- rhombohedral Cr3NbS8 [R-3m]: r2SCAN N_3d(EF) of Cr in states/(eV·Cr atom) 0.69, N_4d(EF) of Nb in states/(eV·Nb atom) 0.13, N_3p(EF) of S in states/(eV·S atom) 0.52
- Mn2RhO6 [P-31m]: r2SCAN+U+rVV10 shifted to the HSE06 gap calculated absorption onset relative to the band gap 0.12 eV, photon energy hν at the 10 per micron onset of direct absorption 1.63 eV, direct contribution to the absorption coefficient at 589 nm 2.1 per μm, theoretical maximum power conversion efficiency of a 0.5 μm thick solar cell from direct absorption 28.5 %
- cubic BaPuO3 (barium plutonate) [Pm-3m]: HSE06 calculated bandgap energy 3.48 eV
- FrGa(SeO4)2 [C2/m]: r2SCAN Fr-site Vzz -15.7 ×10²¹ V/m², EFG asymmetry parameter η at the Fr site 0.73, Ga-site Vzz 1.45 ×10²¹ V/m², EFG asymmetry parameter η at the Ga site 0.35, size of the Ga NMR quadrupolar coupling CQ 5.98 MHz, highest NQR transition frequency for Ga 3.05 MHz